| formula | space group | case | method | result |
|---|---|---|---|---|
| Zn2Ge3O8 | C2/m | at 300 K | r²SCAN | lattice thermal conductivity (a) 9.5 W/(m K); lattice thermal conductivity (b) 9.6 W/(m K); lattice thermal conductivity (c) 13 W/(m K) |
| trirutile-type MgTa2O6 | - | mobile holes (h⁺) | r2SCAN + spin-orbit coupling | Seebeck coefficient at 300 K (doping 1e+18 per cm³) 579 μV/K; Seebeck coefficient at 300 K (doping 1e+19 per cm³) 382 μV/K; Seebeck coefficient at 300 K (doping 1e+20 per cm³) 193 μV/K; Seebeck coefficient at 300 K (doping 1e+21 per cm³) 54 μV/K |
| AsPO5 | P212121 | - | r²SCAN | highest phonon frequency 1181 cm-1; highest longitudinal phonon frequency at gamma 1181 cm-1; mean phonon frequency 529 cm-1; Debye temperature of the mean phonon frequency 1015 K; widest phonon gap 103 cm-1; zero point energy 98.4 meV/atom |
| BiInF6 | R-3 | - | r²SCAN | strongest infrared line 401 cm-1; strongest infrared line's intensity 1170 km/mol; total infrared intensity 2784 km/mol; highest polar longitudinal frequency 541 cm-1 |
| rhombohedral Zn3ScAlO6 | R3m | - | r²SCAN | rms displacement along one axis at 0 K (Zn) 0.041 Å; rms displacement along one axis at 0 K (Sc) 0.041 Å; rms displacement along one axis at 0 K (Al) 0.043 Å; rms displacement along one axis at 0 K (O) 0.052 Å |
| cubic IrSbTe | P213 | for T = 300 K | r²SCAN | frequency below which heat is carried (50%) 65 cm-1; frequency below which heat is carried (90%) 129 cm-1 |
| orthorhombic Sr2Al2O5 | Ima2 | mobile holes (h⁺) | r2SCAN + spin-orbit coupling | Seebeck coefficient at 300 K (doping 1e+18 per cm³) 600 μV/K; Seebeck coefficient at 300 K (doping 1e+19 per cm³) 402 μV/K; Seebeck coefficient at 300 K (doping 1e+20 per cm³) 205 μV/K; Seebeck coefficient at 300 K (doping 1e+21 per cm³) 45 μV/K |
| CsVS2 | C2/c | - | r2SCAN+rVV10 | energy of formation -1.35 eV per atom |